{"compound": "a-InGaZnO4 at a low density of 4.75 g/cm³", "system": "O atom (bonded to 2 In and 1 Zn; 3.09 Å from the defect) at an O vacancy holding one H (charge -1; as H on metal; the missing O was bonded to 2 In and 1 Ga; nearest metals Ga at 1.9 Å, In at 2.0 Å, In at 3.1 Å, Zn at 3.1 Å and In at 3.8 Å)", "method": "DFT (r2SCAN)", "remark": "such values missed their lab check; a learned potential made the glass; it may ionize in a larger cell; metals trap two of the electrons, and in HSE06 such forms are almost never as stable as charge +1", "¹⁷O quadrupolar coupling constant C_Q [MHz]": -4.37, "asymmetry ηQ of the quadrupole coupling tensor": 0.89}
{"compound": "amorphous In-Ga-Zn oxide (In:Ga:Zn = 1:2:1)", "system": "O atom (bonded to 2 In, 1 Ga and 1 Zn; 2.81 Å from the defect) at an O vacancy holding one H (charge +1; as H on metal; the missing O was bonded to 1 In, 1 Ga and 1 Zn; nearest metals Ga at 1.8 Å, In at 2.1 Å, Zn at 2.5 Å, Ga at 2.8 Å and Zn at 3.4 Å)", "method": "HSE06 on r2SCAN geometries", "remark": "such values missed their lab check; a learned potential made the glass", "¹⁷O quadrupolar coupling constant C_Q [MHz]": -2.17}